compound	functional	calculated band gap [eV]
9R-barium metasilicate	HSE06	5.40